Simulation summary

At the PET-MAD, in a cluster expansion on structures that the potential relaxed and DFT didn't level, Zr2ON2 (Iba2) (pair: N O) shows an antisite fraction at 1000 K from an MLIP-based cluster expansion of 66.7 % and a cluster-expansion ordering energy based on a machine-learned interatomic potential of 14 meV atom⁻¹.